Computed values

PBEsol on HSE06 geometries gives the complex formed by substitutional O on the C site and substitutional P on the Si site in 4H-silicon carbide (4H polytype, charge +2, spin 1/2, on the hexagonal site of C and the quasi-cubic site of Si, about Cs symmetry) a sum of C atomic spin populations of 0.31 electrons, a sum of O atomic spin populations of 0.08 electrons, a sum of P atomic spin populations of 0.42 electrons and a sum of Si atomic spin populations of 0.19 electrons.